## CaGa<sub>2</sub>P<sub>2</sub> (space group P6<sub>3</sub>/mmc)
DFT-r2SCAN results
enthalpy of formation: -0.8 eV per atom